At the DFT-PBEsol level, Naᵢ diffusion in HfSiO₄ (space group I4₁/amd) (path: the lowest for long-range travel along one line, charge +1) (remark: not checked against measurements) shows a diffusion barrier of 0.15 eV, a ΔVm (> 0 if the migration barrier rises under compression) of 0.5 Å³, a ∂Em/∂ε_biax in the (001) plane, tensile strain positive of -24 meV/% and a dE_m/dε (uniaxial stress ∥ [100], tensile ε > 0) of -11 meV/%.
According to DFT (LDA), rutile TiO2 with 1 Ga for Ti and 1 interstitial Li in 8 formula units (lowest arrangement found, stress-free, space group P-1, the ideal rutile cell's axes a ≤ b, single domain at 0 K and fixed strain) (remark: the same calculation in r2SCAN+rVV10 missed its lab check; undoped rutile TiO2 comes out much too soft) has a b-axis large-signal dielectric constant κ for a ±1 MV/cm field swing of 113, a b-axis polarisation at 1 MV/cm relative to zero field of 9.88 μC cm⁻² and a stored energy density at 1 MV/cm along the b axis of 4.70 J/cm³.
At the hybrid DFT (HSE06) level, the Cᵢ defect in monoclinic ZrO₂ (charge -1, spin 1/2, about C1 symmetry, nucleus: O with 4 Zr at 2.13 to 2.34 Å, 2.62 Å from the atom with the most spin) (remark: this charge is never the stable one) shows an oxygen-17 hyperfine interaction tensor eigenvalue closest to zero of -1.89 MHz, a ¹⁷O principal hyperfine coupling constant (middle by magnitude) of -2.06 MHz, a largest-magnitude principal value of the ¹⁷O hyperfine tensor of -10.9 MHz and a core-polarization contribution to the ¹⁷O isotropic hyperfine coupling constant of 2.00 MHz.
According to optB88-vdW//rev-vdW-DF2, the Mo₃Al(111) surface (space group Pm-3n) (outer planes as cut: Al/Mo3/Al/Mo3 at depths of 0.0/0.7/1.4/2.1 Å) (remark: not checked against measurements) has an E_vac − EF of 4.42 eV.
At the r2SCAN-D4//ωB97X-D3(BJ) level, gaseous IrCl⁻ (quartet, anion of: iridium monochloride) (remark: a ground state's spin is unsure) shows an electronic spin-state splitting E_doublet − E_quartet of 0.22 eV.
At the DFT-PBEsol level, tantalum-on-silicon-site plus silicon monovacancy pair in TaSi₂ (space group P6₂22) (remark: the same calculation in r2SCAN missed its lab check on diffusion in compounds) shows an activation energy for migration within the ab plane of 2.31 eV, a Q⊥c (formation plus migration), stoichiometric crystal at 300 °C of 6.22 eV, an activation energy for migration along [001] of 1.67 eV and an activation enthalpy for diffusion parallel to c, ΔHf + ΔHm, at stoichiometry and 300 °C of 5.58 eV.
According to B2GP-PLYP-D3(BJ)//ωB97X-D3(BJ), the gas-phase dissociative electron attachment e⁻ + CoMe(CO)2 → CoMe(CO)⁻ + CO (remark: not checked against measurements) has a thermochemical reaction threshold ΔE(0 K) of 0.42 eV.
According to harmonic transition-state theory on rev-vdW-DF2, the step in which adsorbed CHC(CF₃)O and adsorbed O react to give adsorbed CC(CF₃)O and adsorbed OH on Rh(211) (remark: this method missed its lab check on barriers) has a log10 k_fwd (s⁻¹ per site, unit coverages) at 200 °C of 6.0, a log10 k_fwd (s⁻¹ per site, unit coverages) at 300 °C of 7.2, a log10 k_fwd (s⁻¹ per site, unit coverages) at 400 °C of 8.1 and a log10 of the reverse rate coefficient in s⁻¹ per surface site at 300 °C, for unit coverages of the reacting species of 0.6.
At the scalar-relativistic r2SCAN level, an isolated pair of neutral Fe and Tl atoms (lowest electronic state found, spin-unrestricted) shows a net number of unpaired electrons at 0.35 Å of 1, a net number of unpaired electrons at 0.4 Å of 1, a net number of unpaired electrons at 0.45 Å of 1, a net number of unpaired electrons at 0.5 Å of 1, a net number of unpaired electrons at 0.6 Å of 1 and a net number of unpaired electrons at 0.7 Å of 1.
At the r2SCAN on r2SCAN+rVV10 geometries level, an N atom (in F4H2MoN; bonded to 2 H and Mo) of the adsorbed product of the step N-MoF5* + NH3 → N-MoF4(NH2)* + HF (earlier: MoF6 binds at N-H and loses F as HF) on β-Si₃N₄ (0001) facet functionalized with NH₂ at 6.0/nm² and NH at 6.0/nm² (adsorbate coverage of 0.67 per nm²) (remark: the product may have lower forms; less sure, as electrons probably drifted into a level that the hole pulls down) shows a Bader charge on N in the core-hole state, including the charge of the hole of -1.24 e and an increase in the adsorbate's Bader electron population with the core hole (an overestimate of the charge transfer) of 0.29.
At the hybrid DFT (HSE06) level, hydrogen interstitial near the heterointerface of an amorphous Al₂O₃ film on amorphous InGaZnO₄ (on the a-InGaZnO₄ side, 0.8 Å from interface 1, bonds: 1 O at charge +1, 1 Ga and 1 Zn at charge -1) (remark: one site in one model) shows a M_tot (spin) for charge state -1 of 0.00 μ_B, a closest-neighbor bond length of the H atom, to Ga, charge state -1 of 1.562 Å and an intrinsic atomic orbital charge, H atom, q = -1 of -0.22 e.
At the PBEsol + defect scattering theory level, the Nb_Ni defect in NiAl (space group Pm-3m) (remark: not checked against measurements) shows a dρ_0/dc (c → 0) of 19.6 μΩ cm per at.%.